compound & method & remark & energy of the top of the valence band relative to the vacuum level [eV] & CBM energy relative to vacuum [eV] \\
\hline
bare Si(100), with buckled dimers (p(2×2)) & r2SCAN+rVV10 & a thin slab's edges, which may be those of its other face & -5.32 & -4.98 \\